Simulation summary

According to r2SCAN+SOC, Si substituting for Sb in Ba2Mg4Sn3Sb (P-4m2) (1 in 4) (remark: doubtful: it includes the strain energy of another functional's geometry) has a substitution energy of 1.21 eV.
According to DFT (PBEsol), NiMg₅ (110) (P4/mmm) (d_slab = 6.6 Å) has a surface energy of 0.92 J/m2.